Simulation summary

rev-vdW-DF2 gives an ordered monolayer of the thiol C4H10S (R-SH → RS* + ½ H2, R = butyl) on clean NiAl(110) surface (4.33 molecules/nm², 1 per cell) (remark: not checked against measurements) an energy of reaction per attached molecule starting from the unfunctionalised substrate and the gas (negative if downhill) of -1.43 eV, a grafting energy per unit area from the vapour onto the ungrafted surface (negative = favourable) of -6.2 eV/nm² and a substrate work function before coating of 4.96 eV.

rev-vdW-DF2//r2SCAN+rVV10 predicts that the reaction CH3* + H* → CH4(g) (recombinative desorption) at two bonded surface atoms (Al-CH3 and As-H) on otherwise clean AlAs(110) (slab area 1.36 nm² per cell) (remark: r2SCAN+rVV10 missed its lab check on barriers; a higher saddle may lie on the way) has a reaction barrier of 1.28 eV and a reverse activation energy relative to the adsorbed products of 1.46 eV.

r²SCAN gives an O atom (bonded to 3 In and 1 Zn; 2.82 Å from the defect) at interstitial H (charge -1; as a hydroxyl; nearest metals Zn at 2.1 Å, Zn at 2.4 Å, In at 2.7 Å, In at 2.8 Å and In at 2.9 Å) in amorphous In-Zn mixed oxide with a molar In-to-Zn ratio of 2:1 (remark: such values missed their lab check; a learned potential made the glass; it may ionize in a larger cell; metals trap two of the electrons, and in HSE06 such forms are almost never as stable as charge +1) a ¹⁷O quadrupolar coupling constant C_Q of -2.12 MHz and an EFG asymmetry parameter η of 0.65.

rev-vdW-DF2//r2SCAN+rVV10 predicts that the etch step (*Si)(*SiH)2SiH + H2O(g) + NH3(g) → (*Si)(*SiH)2Si(OH) + H2(g) + NH3(g) (H2O replacing H, with NH3 as the proton's relay) on hydrogen-terminated silicon (110) with one Si-H bond per top-layer atom (supercell cross-section 1.25 nm²) (remark: r2SCAN+rVV10 missed its lab check on barriers) has an activation barrier relative to the adsorbed reactants of 0.95 eV, a transition-state energy relative to the separated reactants of 0.38 eV and a reverse barrier from an intermediate of 1.26 eV.

r2SCAN ΔSCF on r2SCAN+rVV10 geometries predicts that an In atom (bonded to 3 Co of the surface) of reacted InCl3 (split into In (on Co) and 3 × Cl (on Co)) on clean Co(0001) surface (θ = 1.19 nm⁻²) (remark: its lab check passed, but had no case like this; its calibration, in a metal, may not carry over; other products may be lower) has an In 3d5/2 BE (vs. EF, one-point calibration to experiment) of 443.89 eV.

PBEsol on rescaled r2SCAN geometries predicts that a free-standing 1.78 nm thick (10-10) film of tantalum heminitride [P-3m1, #164] (20 atomic layers, symmetric Ta termination, as-cut d12 = 0.89 Å to the subsurface Ta layer, T = 300 K, I ∥ [1-210]) (remark: not checked against measurements; functionals differ widely on its moments) has a ballistic conductance divided by width (Gb/W) of 12.4 G₀/nm, a conductance per unit cross-section in the ballistic limit of 0.543 ×10¹⁵ S/m², a bulk-normalized ballistic conductance per area of 0.785 and a conductivity ratio σ/σ_bulk assuming equal, constant relaxation times of 0.424.

r²SCAN gives an O atom (bonded to 2 In and 2 Zn at 1.94 to 2.18 Å) in amorphous In-Zn mixed oxide with a molar In-to-Zn ratio of 1:2 (quenched structure 7, no defects) (remark: such values missed their lab check; a learned potential made the glass) a ¹⁷O quadrupolar coupling constant C_Q of -2.16 MHz and an EFG asymmetry parameter η of 0.44.

DD-r2SCAN predicts that interstitial O paired with Ta on the Hf site in ordered Hf0.5Zr0.5O2 [Pc, #7] (atomically ordered alloy, global-minimum geometry for each charge state q) (remark: not checked against measurements) has an algebraically smallest eigenvalue of Pij, the elastic dipole tensor, in the -1 charge state with EF at the valence-band edge (positive if the crystal expands) of -5.0 eV, a second-largest principal value of the elastic dipole tensor Pij at q = -1 with the Fermi level at the valence band edge (positive sign for expansion) of -1.3 eV and a highest principal component of the elastic dipole tensor, P_max (charge state -1, Fermi level at the valence band maximum, positive for expansion of the host) of 13.8 eV.

GGA-PBEsol gives Mg-substituted m-phase ZrO2 (P21/c) with a Mg cation fraction of 6.25% and a compensating O-vacancy fraction of 3.12% (epitaxially strained to the (001) plane of the polar phase at 0% biaxial strain, in its own lowest-energy orientation, single Zr30Mg2O62 SQS) (remark: not checked against measurements; the polar phase is strongly distorted) a film energy relative to the polar orthorhombic phase (Pca2_1) film of -46.8 meV per formula unit.

r2SCAN+rVV10 gives polar orthorhombic (Pca21) ZrO2 with Ge on 6.25% of the cation sites and Ti on 6.25% of the cation sites (stress-free, one quasi-random Zr28Ge2Ti2O64 cell, single domain, axis 1 the long one and 3 along the polarization as counted from fluorite) (remark: not checked against measurements; the polar phase is strongly distorted) a piezoelectric stress coefficient e33 of -2.23 C/m2, a piezoelectric stress coefficient e31 of -1.67 C/m2, a piezoelectric stress coefficient e32 of -1.85 C/m2, a piezoelectric stress coefficient e15 of -0.27 C/m2 and a piezoelectric stress coefficient e24 of 1.08 C/m2.

DD-r2SCAN gives Sn on the Zn site in sphalerite zinc telluride (net magnetization 0 μB (q = +2), 1 μB (q = +1)) a double donor level (+/2+) above Ev of 0.77 eV and a double donor level (+/2+) below Ec of 1.72 eV.

LAK on r2SCAN geometries predicts that an O atom (bonded to 1 In and 3 Ga; 3.78 Å from the defect) at interstitial H (charge +1; as a hydroxyl; nearest metals Ga at 2.3 Å, In at 2.4 Å, Ga at 2.5 Å, In at 2.7 Å and Ga at 2.8 Å) in amorphous In-Ga mixed oxide with a molar In-to-Ga ratio of 1:5 (remark: such values missed their lab check; a learned potential made the glass; the sign means little, as η is near 1) has a ¹⁷O quadrupolar coupling constant C_Q of 2.37 MHz.

r2SCAN-D4//ωB97X-D3(BJ) gives the product complex of the gas-phase ligand exchange Ti(N(CH3)2)4 + Al(CH3)2Cl → Ti(N(CH3)2)3Cl + Al(N(CH3)2)(CH3)2 (in the singlet electronic state) (remark: not checked against measurements) a 298 K enthalpy referenced to the isolated reactants of -150.8 kJ mol⁻¹.

r2SCAN+rVV10 gives a surface Si atom (bonded to 3 N, and to S of the adsorbate; 0.3 Å above the adsorbate-free surface's top heavy atom) beside intact adsorbed EtSH on bare β-Si3N4 (10-10) surface (θ = 0.76 nm⁻²) a smallest bond length d(Si–N) of 1.66 angstrom, a longest Si–N bond length of 1.69 angstrom and a r(Si_surf–S_ads) of 2.29 angstrom.

r2SCAN on HSE06 geometries predicts that an Ir interstitial in α-aluminum(III) oxide [R-3c, #167] (charge -2, spin 1/2, about C1 symmetry, nucleus: Al with 5 O at 1.80 to 2.20 Å, 2.29 Å from the atom with the most spin) (remark: a lower, rearranged state exists; the isotropic part lacks core polarization) has a ²⁷Al isotropic hyperfine coupling constant of 29.4 MHz and a ²⁷Al dipolar hyperfine coupling b (A∥ = a_iso + 2b) of 3.60 MHz.

r2SCAN+rVV10 on rescaled rev-vdW-DF2 geometries predicts that sulfur outdiffusion at silicon-terminated tetragonal WSi2(112) (S areal density 1.2 nm⁻², from the energetically preferred site 2.15–4.3 Å below the surface to that in the top 2.15 Å) (remark: not checked against measurements; metastable, as a structure with a displaced host atom lies over 1 eV lower; a lower route may have been missed; the saddle leads to a state with a displaced host atom; not the effective barrier, as the route passes a lower minimum that would trap the atom) has a transition-state energy relative to the initial state, excluding zero-point energy of 0.57 eV.